Computed values

vdW-DF run on ScBiSnTe4, two-dimensional structure (remark: doubtful) finished: E_vac − E_VBM = 4.58 eV